DFT results

| formula | symmetry | functional | remark | result |
|---|---|---|---|---|
| Co2 Sn1 Zr2 | Cmmm | r²SCAN | - | nearest-neighbour Co–Co distance 2.42 Å; minimum cobalt–tin bond distance d_min 2.64 Å; minimum zirconium–cobalt bond distance d_min 2.71 Å |
| Ge1 Y1 Zn1 | P6_3/mmc | r²SCAN | - | elastic stiffness constant C11 202 GPa; elastic stiffness constant C12 61.7 GPa; elastic stiffness constant C13 39.0 GPa; elastic stiffness constant C33 128 GPa; elastic stiffness constant C44 59.9 GPa |
| Ge3 Pt7 Sr2 Zr1 | I-4m2 | r²SCAN | - | ε″ (interband, 0.5 eV) 32; ε″ (interband, 0.75 eV) 33; ε″ (interband, 1 eV) 32; ε″ (interband, 1.25 eV) 28; ε″ (interband, 1.5 eV) 27; ε″ (interband, 2 eV) 24 |
| YMn2Ge2 | I4/mmm | r²SCAN | metallic, and in good metals electrons carry most of the heat | K/G 1.65; vl 4.93 km s⁻¹; transverse elastic wave velocity vt 2.85 km s⁻¹; mean sound speed 3.17 km s⁻¹; T_Debye 359 K; glass limit of κ_lat 0.86 W/(m K) |
| Au3 Ba2 Mn1 Sb4 | P-4m2 | r²SCAN+rVV10 | - | density of states at the Fermi level with spin-orbit coupling 0.15 per eV per atom |
| Am1 B4 O7 | Pmn2_1 | r²SCAN | - | μ_Am 6.38 μB |
| AgFe2Cl8 | C2/m | r²SCAN+U+rVV10 | - | energy above the ground-state hull 72 meV atom⁻¹; D_calc 2.95 g/cm3 |
| Ni1 Pd12 Pt3 | P4/mmm | r²SCAN | - | Ni 3d electron count per atom (filled states) 8.6; band center ε_3d − EF of occupied Ni states -2.06 eV; Pd 4d electron count per atom (filled states) 9.2; band center ε_4d − EF of occupied Pd states -2.74 eV; Pt 5d electron count per atom (filled states) 9.0; band center ε_5d − EF of occupied Pt states -2.96 eV |